First-principles data

CrO2 (chromium dioxide) in Fm-3m, fixed WO2 cell; r²SCAN; ⟨dNN⟩ 2.123 Å; mean distance between the chromium site and the 8 closest atoms 2.123 Å
TaV4W in Cmmm; PBEsol; Debye temperature (elastic) 282.6 K
BiBr6RbSr in P312; HSE06; volume per atom 43.0 Å³/atom
Al3AsSb2 in I-4m2; TPSS; me* 0.15 mₑ
AgAu2TeSe3I in Cm, +3% uniaxial strain along [001], other dimensions held; HSE06; calculated bandgap 1.36 eV
GeO4Ti in I-4m2, -1.2% biaxial strain parallel to (110); HISS; wavenumber of the lowest-lying optical phonon at the Brillouin zone centre (negative if imaginary) 202.2 cm⁻¹
Al5As3N2 in R3m; r2SCAN-L; volume per atom 17.4 Å³/atom
AgInSSe in Cc; M11; calculated bandgap 5.69 eV